| formula | case | method | remark | calculated Γ-point band gap of the cell before the molecule is introduced [eV] | calculated Eg(Γ) of the cell in the reactant complex [eV] |
|---|---|---|---|---|---|
| amorphous WO3 | reaction W-O + H2S → W-SH + H-O of one molecule with one W-O bond, at one 1.94 Å bond picked for a low transition state, with the attacked W bonded to 5 O, and the leaving O to 2 W at an angle of 105° to the bond | PBE0-D3(BJ) on r2SCAN+rVV10 geometries | a learned potential made the glass; its cells are open ones, with large voids | 4.40 | 3.93 |